Simulation summary

At the rev-vdW-DF2 level, the reaction AlH3Cl* → AlH2Cl* + H* on Al/Sc-terminated Al3Sc(111) (remark: the saddle has no imaginary mode on a rigid slab; the saddle is mainly another motion than the bond's breaking) shows an Al–H distance in the transition state, breaking bond of 1.78 Å, a net adsorbate charge at the transition state from Bader analysis of -1.13 e and an E_ZPE(TS) − E_ZPE(IS) of 0.00 eV.